{"formula": "amorphous-phase InGaZnO₄", "case": "Ga atom (bonded to 5 O at 1.90 to 2.01 Å), defect-free, melt-quenched sample 4", "xc": "r²SCAN with semicore states", "remark": "such values missed their lab check; a learned potential made the glass; the sign means little, as η is near 1", "quadrupole coupling C_Q of ⁷¹Ga [MHz]": 9.9}